r2SCAN with hybrid band edges gives amorphous Y0.8Ta0.2O1.7 on 4H-SiC (remark: a learned potential made the glass; this method failed a lab check: barrier for electrons) a conduction band offset (Y₀.₈Ta₀.₂O₁.₇ minus 4H-SiC) of 0.069 eV. r2SCAN with HSE06 band edges gives C₄₉-TiSi₂ deposited on Si(001), with H segregated at the interface (remark: this method failed its lab check) an n-type barrier height of 0.53 eV and a p-type barrier height of 0.58 eV. r2SCAN+rVV10 with HSE06 band edges gives the rutile IrO₂(100)/orthorhombic Ag₂GeO₃(011) interface (remark: this method failed a lab check: a barrier's change between two metals on one substrate) an n-type barrier height of 0.13 eV and a p-type barrier height of 1.11 eV. r2SCAN with HSE06 band edges predicts that Rh₃Te₂ deposited on GaP(001) (remark: this method failed its lab check) has an n-type barrier height of 1.78 eV and a p-type barrier height of 0.46 eV. r2SCAN with HSE06 band edges gives ErSi deposited on Si(001), with N segregated at the interface (remark: this method failed its lab check; 4f levels left out) an n-type barrier height of 0.39 eV and a p-type barrier height of 0.73 eV. r2SCAN with HSE06 band edges predicts that Sn deposited on SiGe(110) has an n-type barrier height of 0.80 eV and a p-type barrier height of 0.24 eV. r2SCAN with HSE06 band edges predicts that ZrRuSi on ZnO(10-10) (remark: this method failed its lab check) has an n-type barrier height of -0.37 eV and a p-type barrier height of 2.86 eV. r2SCAN with HSE06 band edges predicts that YCu5 on CdTe(001) (remark: this method failed its lab check) has an n-type barrier height of 0.22 eV and a p-type barrier height of 1.02 eV. r2SCAN+rVV10 with HSE06 band edges gives 1L-WSi₂N₄ on a Pt(100) electrode (remark: this method failed a lab check: a barrier's change between two contacts, against spectra) an n-type barrier height of 1.88 eV and a p-type barrier height of 0.814 eV. r2SCAN+rVV10 with HSE06 band edges predicts that the WC-type MoP(0001)/trigonal Ge₂Sb₂Te₅(0001) interface (remark: this method failed a lab check: a barrier's change between two metals on one substrate) has an n-type barrier height of 0.08 eV and a p-type barrier height of 0.26 eV. r2SCAN with HSE06 band edges gives Sc₃Si₅ deposited on H-terminated diamond(111) (remark: this method failed its lab check) an n-type barrier height of 4.78 eV and a p-type barrier height of 0.51 eV. r2SCAN+rVV10 with HSE06 band edges predicts that the hcp Lu(101̄0)/rhombohedral BaTiO₃(112̄0) interface (remark: this method failed a lab check: a barrier's change between two metals on one substrate) has an n-type barrier height of 0.24 eV and a p-type barrier height of 3.43 eV. r2SCAN+rVV10 with HSE06 band edges gives the C40 NbGe₂(101̄0)/orthorhombic Ba₂ZnSb₂(010) interface (remark: this method failed a lab check: a barrier's change between two metals on one substrate) an n-type barrier height of 0.17 eV and a p-type barrier height of 0.45 eV. r2SCAN with HSE06 band edges predicts that Ni2B on H-terminated diamond(001) (remark: this method failed its lab check) has an n-type barrier height of 4.95 eV and a p-type barrier height of 0.35 eV. r2SCAN+rVV10 with HSE06 band edges predicts that the cubic YP(100)/β-SiB₃(010) interface (remark: this method failed a lab check: a barrier's change between two metals on one substrate) has an n-type barrier height of 0.62 eV and a p-type barrier height of 1.57 eV. r2SCAN with HSE06 band edges gives CuZn on 4H-SiC(0001) (remark: this method failed its lab check) an n-type barrier height of 1.60 eV and a p-type barrier height of 1.53 eV. r2SCAN with HSE06 band edges gives HfAl₃ deposited on Si(110) (remark: this method failed its lab check) an n-type barrier height of 0.11 eV and a p-type barrier height of 1.01 eV. r2SCAN+rVV10 with HSE06 band edges predicts that 1L-GaS on an IrO₂(110) electrode (remark: this method failed a lab check: a barrier's change between two contacts, against spectra) has an n-type barrier height of 2.101 eV and a p-type barrier height of 1.173 eV. r2SCAN with HSE06 band edges predicts that ScGa₃ deposited on ZnO(0001) (remark: this method failed its lab check) has an n-type barrier height of -0.67 eV and a p-type barrier height of 3.17 eV. r2SCAN with HSE06 band edges predicts that ScCo on H-terminated diamond(001) (remark: this method failed its lab check) has an n-type barrier height of 4.30 eV and a p-type barrier height of 0.99 eV. r2SCAN+rVV10 with HSE06 band edges predicts that 1L-α-In₂Se₃ (octahedral In down) on a Pd(111) electrode (remark: the sheet didn't stay whole; this method failed a lab check: a barrier's change between two contacts, against spectra) has an n-type barrier height of -0.173 eV and a p-type barrier height of 1.711 eV. r2SCAN with HSE06 band edges gives Zr₆FeAl₂ deposited on 4H-SiC(0001̄) (remark: this method failed its lab check) an n-type barrier height of 2.42 eV and a p-type barrier height of 0.71 eV. r2SCAN+rVV10 with HSE06 band edges predicts that the cubic ZrN(100)/hexagonal BeO(112̄0) interface (remark: this method failed a lab check: a barrier's change between two metals on one substrate) has an n-type barrier height of 4.55 eV and a p-type barrier height of 5.04 eV. r2SCAN with HSE06 band edges predicts that ZrGe deposited on 3C-SiC(001) (remark: this method failed its lab check) has an n-type barrier height of 0.23 eV and a p-type barrier height of 2.00 eV.